First-principles data

## YSc2InN4 in Pmmm
TM results
calculated VBM–CBM gap: 0.75 eV

## La4SeS3Cl4 in Pm
HSE06 hybrid DFT results
hole effective mass mh* harmonically averaged over directions: 0.754 mₑ
Hill-averaged shear modulus GH: 29.16 GPa
aggregate Young's modulus Y (VRH): 75.54 GPa
maximum phonon frequency at Γ (simulation cell): 263.3 cm^-1
ΔH_mix relative to LaSeCl (Pnma) and LaSCl (Pnma): 3.652 meV per atom
VRH Poisson's ratio: 0.295